First-principles data

Q: What does r2SCAN meta-GGA give for MgCdY6Zn4 (P4/mmm) (remark: without LO-TO splitting)?
A: The highest-frequency Γ mode without LO–TO splitting is 224 cm^-1.

Q: What does MACE-MPA-0 (machine-learned potential) give for HgPb$_{4}$Se$_{5}$ (R-3m) (remark: without LO-TO splitting)?
A: The highest-frequency Γ mode without LO–TO splitting is 162 cm^-1.

Q: What does PET-MAD-S 1.6+D3(BJ) (machine-learned potential) give for C$_{9}$H$_{8}$INO$_{2}$S (P-1) (at 1.5 GPa) (remark: without LO-TO splitting)?
A: The highest-frequency Γ mode without LO–TO splitting is 3154 cm^-1.

Task: estimate the HSE06 hybrid DFT result for Nb$_{4}$AlGeC$_{2}$ (P-6m2) (remark: without LO-TO splitting).
Answer: highest-frequency Γ mode without LO–TO splitting 643 cm^-1

Task: estimate the MACE-MPA-0 (machine-learned potential) result for NbCo$_{3}$Al$_{2}$ (P4/mmm) (remark: without LO-TO splitting).
Answer: highest-frequency Γ mode without LO–TO splitting 346 cm^-1

Task: estimate the PET-MAD-S 1.6 (machine-learned potential) result for LaRu$_{2}$Ga (Cmcm) (remark: doubtful: it relaxed to a cell whose proportions differ from the given one's by over 8%; without LO-TO splitting).
Answer: highest-frequency Γ mode without LO–TO splitting 282 cm^-1

Task: estimate the PET-OMat-S (machine-learned potential) result for Fe$_{14}$CoCd (Cmmm) (remark: without LO-TO splitting).
Answer: highest-frequency Γ mode without LO–TO splitting 347 cm^-1

Q: What does GGA-PBEsol give for As$_{2}$O$_{2}$Se (I4/mmm) (remark: without LO-TO splitting)?
A: The highest-frequency Γ mode without LO–TO splitting is 454 cm^-1.

Q: What does PET-OMAD-S (machine-learned potential) give for Ti$_{2}$InSi (P4/mmm) (remark: without LO-TO splitting)?
A: The highest-frequency Γ mode without LO–TO splitting is 376 cm^-1.

Task: estimate the PET-OMat-S (machine-learned potential) result for TaNbNi$_{4}$ (P-3m1) (remark: without LO-TO splitting).
Answer: highest-frequency Γ mode without LO–TO splitting 380 cm^-1

Q: What does PET-MAD-S 1.6 (machine-learned potential) give for Hg$_{3}$Be$_{5}$S$_{7}$Se (P3m1) (remark: without LO-TO splitting)?
A: The highest-frequency Γ mode without LO–TO splitting is 647 cm^-1.

Q: What does optB88-vdW give for Pd$_{2}$CuSn (P4/mmm) (at 6 GPa) (remark: without LO-TO splitting)?
A: The highest-frequency Γ mode without LO–TO splitting is 202 cm^-1.